Simulation summary

When a strontium–niobium defect pair (Sr_Hf–Nb_Hf) in monoclinic HfO2 (space group P2_1/c, monoclinic) (charge 0, spin 1/2, about C1 symmetry, nucleus: Hf with 7 O at 2.03 to 2.22 Å, 3.08 Å from the atom with the most spin) is calculated with PBEsol on HSE06 geometries (remark: this charge is never the stable one), the net spin on the atom (in its Voronoi cell) is -0.003 electrons.